Relaxed structures from a DFT study of interstitial F at the P core of the 90° Shockley partial in InP (F-43m)

They can include metastable forms and reference structures, such as a clean host or a free molecule. Learned potentials proposed many of the starting structures, and made any amorphous part.

The defect in the dipole's cell (FIn288P288, net moment 1 μB), relaxed in r2SCAN:
577
Lattice="20.4103 -20.5032 0.021 22.9027 20.5032 -0.0398 0 0 16.707" pbc="T T T"
P 11.415 -10.67 0.019
P 21.134 -7.265 0.003
P 28.307 -7.262 0.004
In 8.95 -6.375 0.013
In 23.544 -6.401 0.003
In 30.71 -6.424 0.028
P 30.795 -3.863 0.015
P 37.702 -3.942 0.009
P 8.854 -3.816 0.014
P 23.685 -3.84 0
In 18.929 -2.99 -0.002
In 26.092 -2.963 -0.002
P 19.356 -0.454 -0.007
In 8.179 0.42 0.042
P 36.875 2.937 -0.02
P 22.072 2.987 -0.011
In 17.377 3.903 -0.006
In 24.493 3.861 -0.016
P 17.439 6.444 0.005
P 24.599 6.417 -0.008
P 31.881 6.35 0.031
In 34.303 7.246 -0.013
In 19.834 7.281 -0.005
In 27.023 7.261 -0.005
P 12.649 9.795 -0.011
P 19.842 9.83 0.004
P 27.053 9.824 -0.009
In 15.044 10.632 0.035
In 22.237 10.696 -0.012
In 29.471 10.682 0.004
P 29.439 13.247 -0.018
P 22.182 13.253 -0.02
In 17.397 14.021 0.001
In 24.586 14.105 -0.025
In 19.642 17.496 -0.035
P 3.546 -0.44 0.051
In 31.876 3.762 0.096
P 15.008 13.176 0.092
In 14.551 0.601 0.188
In 33.198 -3.045 0.286
P 33.954 -0.578 0.875
In 12.035 0.604 1.48
P 36.012 -0.631 1.75
P 12.749 -3.724 1.933
In 12.671 -6.308 2.03
P 30.05 -0.498 2.016
In 25.379 0.445 1.999
In 40.869 0.448 2.037
P 11.425 3.046 2.016
In 6.753 3.901 2.032
In 9.064 7.289 2.032
In 23.228 17.509 2.046
P 22.866 20.058 2.043
P 17.627 -17.507 2.082
In 20.034 -16.649 2.089
P 19.913 -14.094 2.089
P 27.084 -14.059 2.069
In 15.027 -13.273 2.092
In 22.317 -13.24 2.089
P 15.035 -10.69 2.09
P 22.286 -10.683 2.087
P 29.45 -10.675 2.08
In 31.861 -9.893 2.091
In 10.213 -9.77 2.111
In 17.462 -9.829 2.093
In 24.685 -9.82 2.089
P 31.848 -7.358 2.099
P 17.516 -7.26 2.099
P 24.722 -7.266 2.087
P 10.23 -7.181 2.1
In 19.942 -6.408 2.094
In 27.123 -6.419 2.087
P 27.23 -3.863 2.079
P 5.221 -3.817 2.101
P 20.094 -3.847 2.099
In 36.515 -3.141 2.106
In 22.52 -2.971 2.085
In 29.629 -3.038 2.095
In 7.643 -2.925 2.137
In 15.274 -2.94 2.06
P 15.883 -0.445 2.119
P 22.936 -0.43 2.063
In 4.779 0.434 2.124
In 18.268 0.432 2.103
P 4.394 2.979 2.069
P 18.502 2.985 2.083
P 25.706 2.991 2.063
In 35.543 3.713 2.069
In 28.167 3.82 2.068
In 20.901 3.853 2.081
In 13.787 3.952 2.053
P 35.506 6.315 2.062
P 21.005 6.408 2.085
P 28.242 6.389 2.079
P 13.841 6.481 2.084
In 30.678 7.232 2.122
In 16.248 7.269 2.095
In 23.406 7.279 2.081
P 16.246 9.811 2.118
P 23.436 9.838 2.079
P 30.704 9.818 2.09
In 18.639 10.661 2.095
In 25.847 10.695 2.077
P 18.59 13.21 2.098
P 25.811 13.258 2.067
In 20.974 14.088 2.075
In 28.225 14.125 2.071
P 20.842 16.642 2.056
In 34.227 -6.527 2.224
P 33.032 2.88 2.242
P 7.239 -0.383 2.251
P 34.163 -3.993 2.407
In 32.372 0.397 2.639
P 12.316 -0.427 3.872
In 37.088 0.425 3.974
In 11.632 -2.9 4.09
P 26.446 -0.438 4.134
P 39.578 -0.434 4.051
In 28.838 0.426 4.051
P 14.924 2.98 4.123
P 36.852 2.971 4.141
P 7.883 3.108 4.143
In 39.289 3.835 4.125
In 10.269 3.954 4.115
P 10.258 6.49 4.122
P 24.442 16.647 4.14
In 19.64 17.529 4.131
P 21.23 -17.518 4.178
In 23.625 -16.655 4.18
P 16.276 -14.106 4.176
P 23.508 -14.103 4.178
In 18.695 -13.25 4.176
In 25.9 -13.245 4.173
P 11.419 -10.682 4.19
P 18.677 -10.688 4.176
P 25.856 -10.696 4.175
In 28.252 -9.865 4.172
In 13.833 -9.775 4.17
In 21.09 -9.832 4.176
P 21.141 -7.273 4.175
P 28.251 -7.326 4.178
P 13.86 -7.187 4.151
In 30.664 -6.585 4.192
In 16.311 -6.371 4.183
In 23.547 -6.403 4.174
In 9.027 -6.248 4.189
P 30.643 -4.065 4.172
P 37.707 -3.904 4.207
P 16.428 -3.804 4.191
P 23.688 -3.847 4.169
P 9.062 -3.638 4.194
In 3.94 -2.994 4.181
In 18.897 -2.97 4.181
In 26.096 -2.984 4.165
P 3.556 -0.448 4.174
P 19.348 -0.436 4.231
In 1.148 0.437 4.15
In 14.716 0.415 4.201
In 21.786 0.436 4.179
P 29.356 2.948 4.182
P 22.082 2.986 4.165
In 17.315 3.839 4.165
In 24.503 3.855 4.153
P 17.409 6.394 4.183
P 24.613 6.418 4.163
P 31.877 6.351 4.235
In 19.807 7.249 4.173
In 34.309 7.231 4.157
In 12.656 7.299 4.171
In 27.035 7.277 4.163
P 12.643 9.834 4.178
P 19.831 9.802 4.177
P 27.078 9.848 4.161
In 15.053 10.624 4.214
In 22.225 10.677 4.17
In 29.498 10.731 4.166
P 22.177 13.234 4.163
P 29.506 13.314 4.153
In 17.397 14.046 4.19
In 24.578 14.091 4.155
In 31.854 3.767 4.322
P 15.027 13.16 4.267
In 8.349 0.595 4.371
In 32.932 -3.119 4.492
P 32.257 -0.633 5.125
In 10.866 0.6 5.673
P 30.183 -0.625 5.964
P 36.129 -0.499 6.113
In 40.831 0.433 6.143
In 29.59 -3.119 6.246
P 11.432 3.048 6.18
In 28.126 3.848 6.243
In 13.823 3.872 6.222
P 13.836 6.422 6.242
P 35.556 6.404 6.247
In 9.066 7.286 6.224
P 25.804 13.242 6.242
In 20.974 14.096 6.247
In 28.217 14.102 6.237
P 20.835 16.653 6.224
In 23.223 17.521 6.225
P 22.865 20.072 6.188
P 17.602 -17.517 6.259
In 20.017 -16.662 6.265
P 19.903 -14.103 6.268
P 27.085 -14.062 6.274
In 15.071 -13.227 6.266
In 22.309 -13.25 6.268
P 15.053 -10.657 6.254
P 22.279 -10.691 6.267
P 29.452 -10.674 6.263
In 31.856 -9.868 6.292
In 10.215 -9.769 6.275
In 17.479 -9.817 6.263
In 24.677 -9.827 6.261
P 17.53 -7.255 6.256
P 24.709 -7.274 6.265
P 31.847 -7.331 6.305
P 10.23 -7.18 6.274
In 19.955 -6.405 6.262
In 27.112 -6.444 6.268
In 12.67 -6.308 6.262
P 27.193 -3.892 6.266
P 5.205 -3.845 6.261
P 20.106 -3.848 6.257
P 12.739 -3.72 6.269
In 22.533 -2.977 6.261
In 36.507 -3.045 6.279
In 7.617 -2.937 6.262
In 15.245 -2.921 6.301
P 7.018 -0.439 6.316
P 22.951 -0.438 6.265
In 4.638 0.436 6.292
In 18.12 0.435 6.308
In 25.368 0.456 6.256
P 4.386 2.988 6.254
P 18.482 2.978 6.256
P 25.683 3.002 6.253
In 20.892 3.841 6.251
In 35.639 3.839 6.275
In 6.756 3.895 6.259
P 21.001 6.4 6.259
P 28.231 6.411 6.258
In 16.232 7.255 6.272
In 23.405 7.267 6.251
In 30.659 7.275 6.292
P 16.241 9.801 6.301
P 23.434 9.827 6.255
P 30.697 9.848 6.261
In 18.638 10.646 6.265
In 25.846 10.681 6.25
P 18.598 13.193 6.263
In 34.239 -6.52 6.373
P 15.653 -0.381 6.417
P 33.217 2.942 6.419
P 34.19 -3.98 6.494
In 33.848 0.462 6.822
P 10.572 -0.444 8.051
In 37.388 0.412 8.127
In 29.172 0.416 8.248
In 25.893 -13.2 8.348
In 13.843 -9.802 8.35
In 28.277 -9.814 8.349
P 13.894 -7.229 8.327
In 16.335 -6.399 8.35
P 37.698 -3.943 8.348
P 16.482 -3.843 8.347
In 11.274 -2.921 8.263
P 19.353 -0.453 8.347
P 26.659 -0.431 8.27
P 39.77 -0.45 8.276
In 21.764 0.44 8.332
P 36.873 2.939 8.348
P 7.934 2.988 8.325
P 22.07 2.988 8.344
P 29.382 2.97 8.306
P 14.991 3.111 8.338
In 39.287 3.847 8.326
In 10.291 3.907 8.28
In 17.376 3.903 8.348
In 24.491 3.864 8.342
P 10.256 6.448 8.304
P 24.6 6.419 8.347
In 12.657 7.258 8.329
In 19.834 7.281 8.349
In 34.305 7.258 8.336
P 12.649 9.796 8.343
P 27.054 9.825 8.345
In 22.238 10.695 8.343
P 29.44 13.248 8.335
P 22.183 13.252 8.339
In 17.395 14.019 8.346
In 24.587 14.104 8.331
P 24.457 16.661 8.314
In 19.638 17.496 8.322
P 21.222 -17.521 8.354
In 23.615 -16.656 8.36
P 16.281 -14.093 8.358
P 23.512 -14.097 8.356
In 18.699 -13.241 8.359
P 11.416 -10.661 8.368
P 18.676 -10.677 8.357
P 25.874 -10.652 8.351
In 21.09 -9.823 8.356
P 21.139 -7.262 8.356
P 28.304 -7.262 8.358
In 8.951 -6.374 8.366
In 23.55 -6.397 8.356
In 30.703 -6.422 8.382
P 30.778 -3.861 8.372
P 8.854 -3.815 8.367
P 23.699 -3.837 8.352
In 3.963 -2.982 8.357
In 18.929 -2.989 8.352
In 26.109 -2.955 8.351
P 3.545 -0.44 8.41
In 1.107 0.428 8.356
In 8.181 0.421 8.397
In 31.846 3.804 8.434
P 17.439 6.444 8.359
P 31.876 6.381 8.372
In 27.023 7.262 8.351
P 19.843 9.829 8.357
In 15.042 10.637 8.39
In 29.472 10.684 8.356
P 15.003 13.183 8.45
In 14.551 0.602 8.54
In 33.178 -3.067 8.647
P 33.948 -0.612 9.234
In 12.032 0.605 9.839
P 36.04 -0.68 10.001
P 12.749 -3.723 10.287
In 25.392 0.442 10.346
P 17.627 -17.519 10.437
In 20.029 -16.655 10.444
P 19.912 -14.098 10.444
P 27.084 -14.059 10.422
In 15.032 -13.264 10.449
In 22.315 -13.241 10.443
P 15.039 -10.682 10.444
P 22.287 -10.683 10.441
P 29.449 -10.676 10.432
In 31.859 -9.892 10.444
In 17.465 -9.825 10.447
In 24.685 -9.818 10.443
P 24.725 -7.263 10.441
In 19.946 -6.406 10.446
In 27.126 -6.413 10.442
In 12.671 -6.307 10.384
P 27.242 -3.857 10.433
In 22.525 -2.969 10.434
In 15.274 -2.941 10.414
P 30.189 -0.488 10.38
P 22.944 -0.429 10.412
In 40.815 0.422 10.44
P 4.394 2.978 10.423
P 11.424 3.047 10.37
P 18.502 2.986 10.437
P 25.711 2.991 10.416
In 35.517 3.742 10.435
In 28.173 3.819 10.428
In 6.753 3.9 10.386
In 20.901 3.855 10.436
In 13.787 3.953 10.407
P 35.51 6.34 10.41
P 21.005 6.41 10.439
P 28.245 6.389 10.433
P 13.841 6.481 10.438
In 9.063 7.289 10.385
In 16.247 7.27 10.448
In 23.407 7.28 10.437
P 23.437 9.839 10.435
P 30.704 9.824 10.444
In 18.639 10.662 10.447
In 25.848 10.695 10.433
P 18.588 13.209 10.446
P 25.811 13.258 10.423
In 20.969 14.094 10.43
In 28.226 14.123 10.427
P 20.835 16.647 10.415
In 23.22 17.513 10.4
P 22.837 20.058 10.396
In 10.214 -9.767 10.465
P 31.844 -7.358 10.45
P 17.519 -7.257 10.452
P 10.231 -7.178 10.453
P 5.222 -3.818 10.457
P 20.098 -3.845 10.45
In 36.513 -3.173 10.457
In 29.636 -2.997 10.457
In 7.643 -2.926 10.492
P 15.879 -0.444 10.473
In 4.777 0.433 10.481
In 18.264 0.435 10.456
In 30.679 7.24 10.477
P 16.246 9.811 10.471
In 34.22 -6.518 10.584
P 7.239 -0.383 10.605
P 33.012 2.959 10.55
P 34.146 -3.983 10.78
In 32.582 0.48 11.146
P 12.318 -0.428 12.23
In 36.72 0.457 12.288
In 11.632 -2.902 12.445
P 39.451 -0.422 12.407
In 28.87 0.41 12.358
F 34.428 0.753 12.366
P 21.228 -17.523 12.531
In 23.621 -16.659 12.533
P 16.276 -14.111 12.528
P 23.505 -14.106 12.531
In 18.692 -13.252 12.53
In 25.897 -13.249 12.526
P 11.421 -10.674 12.545
P 18.677 -10.689 12.529
P 25.852 -10.7 12.529
In 28.248 -9.871 12.525
In 13.835 -9.771 12.523
In 21.089 -9.833 12.529
P 21.141 -7.273 12.528
P 28.245 -7.334 12.532
P 13.862 -7.183 12.504
In 30.657 -6.591 12.545
In 16.312 -6.369 12.535
In 23.546 -6.403 12.526
In 9.028 -6.249 12.545
P 30.621 -4.075 12.529
P 16.43 -3.802 12.544
P 23.687 -3.847 12.52
P 9.062 -3.64 12.549
In 3.936 -2.994 12.535
In 18.899 -2.969 12.532
In 26.095 -2.982 12.512
In 40.045 -2.921 12.501
P 3.545 -0.449 12.526
P 26.464 -0.439 12.475
In 1.129 0.427 12.503
In 21.787 0.436 12.526
P 29.369 2.941 12.534
P 14.923 2.981 12.478
P 22.085 2.986 12.518
P 36.849 3 12.484
P 7.884 3.107 12.497
In 17.315 3.84 12.519
In 39.287 3.823 12.474
In 24.508 3.854 12.506
In 10.269 3.955 12.47
P 17.409 6.394 12.535
P 24.616 6.418 12.517
P 10.258 6.49 12.475
In 34.312 7.24 12.511
In 12.655 7.299 12.525
In 19.807 7.251 12.527
In 27.039 7.275 12.518
P 12.641 9.833 12.531
P 19.83 9.805 12.531
P 27.08 9.847 12.516
In 22.224 10.68 12.523
In 29.501 10.728 12.525
P 22.174 13.236 12.515
P 29.507 13.312 12.509
In 17.397 14.042 12.541
In 24.574 14.094 12.508
P 24.437 16.648 12.493
P 37.719 -3.916 12.555
P 19.347 -0.435 12.581
In 14.717 0.416 12.558
P 31.879 6.365 12.591
In 15.051 10.623 12.566
P 15.025 13.158 12.62
In 8.35 0.595 12.723
In 31.864 3.783 12.673
In 32.897 -3.111 12.875
P 32.148 -0.66 13.55
In 10.868 0.6 14.031
P 30.087 -0.668 14.344
In 40.779 0.41 14.448
P 36.196 -0.539 14.549
P 11.431 3.049 14.534
P 22.837 20.073 14.54
P 17.599 -17.529 14.608
In 20.009 -16.67 14.615
P 19.899 -14.11 14.62
P 27.084 -14.063 14.627
In 22.304 -13.255 14.621
In 15.07 -13.228 14.615
P 15.053 -10.658 14.607
P 22.273 -10.697 14.621
P 29.45 -10.676 14.617
In 31.855 -9.871 14.645
In 10.216 -9.772 14.632
In 17.478 -9.818 14.615
In 24.671 -9.836 14.615
P 17.53 -7.256 14.609
P 24.698 -7.285 14.619
P 10.23 -7.182 14.63
In 27.099 -6.462 14.623
In 19.954 -6.406 14.615
In 12.67 -6.309 14.617
P 27.16 -3.914 14.622
P 5.204 -3.846 14.613
P 20.104 -3.849 14.609
P 12.74 -3.72 14.623
In 29.553 -3.16 14.612
In 36.522 -3.074 14.631
In 22.53 -2.977 14.611
In 7.616 -2.938 14.615
P 22.95 -0.439 14.611
In 4.636 0.434 14.639
In 25.367 0.456 14.59
P 4.386 2.987 14.606
P 18.483 2.978 14.61
P 25.691 3.001 14.605
In 20.893 3.841 14.603
In 28.138 3.843 14.592
In 35.63 3.842 14.608
In 6.755 3.894 14.613
In 13.823 3.872 14.578
P 13.835 6.422 14.596
P 21.001 6.4 14.612
P 28.235 6.408 14.613
P 35.555 6.408 14.604
In 9.065 7.285 14.578
In 16.232 7.254 14.625
In 23.406 7.267 14.604
P 23.434 9.827 14.608
P 30.699 9.841 14.621
In 18.637 10.648 14.62
In 25.845 10.681 14.603
P 18.595 13.195 14.621
P 25.803 13.242 14.594
In 20.968 14.103 14.598
In 28.216 14.101 14.591
P 20.827 16.658 14.567
In 23.214 17.525 14.576
P 31.845 -7.335 14.656
In 34.237 -6.523 14.725
In 15.247 -2.921 14.655
P 7.018 -0.44 14.667
In 18.123 0.434 14.661
In 30.665 7.265 14.657
P 16.241 9.799 14.652
P 34.194 -3.985 14.846
P 15.656 -0.381 14.772
P 33.217 2.937 14.768
In 33.889 0.446 15.034
P 10.568 -0.446 16.403
In 11.274 -2.922 16.616
P 39.777 -0.451 16.635
P 26.619 -0.435 16.624
In 29.107 0.424 16.561
In 37.391 0.405 16.556
In 10.29 3.906 16.635
P 21.221 -17.522 16.705
In 23.613 -16.657 16.712
P 16.279 -14.094 16.71
P 23.512 -14.098 16.709
In 18.697 -13.242 16.71
In 25.893 -13.201 16.701
P 18.673 -10.679 16.71
P 25.875 -10.653 16.705
In 13.841 -9.807 16.703
In 21.087 -9.826 16.709
In 28.278 -9.814 16.703
P 13.893 -7.233 16.681
In 16.334 -6.402 16.703
P 16.482 -3.845 16.701
In 3.962 -2.981 16.708
In 1.107 0.427 16.692
In 21.768 0.439 16.682
P 7.934 2.988 16.678
P 29.389 2.967 16.665
P 14.993 3.11 16.692
In 39.288 3.847 16.667
P 10.255 6.448 16.658
In 12.657 7.257 16.683
P 24.455 16.662 16.662
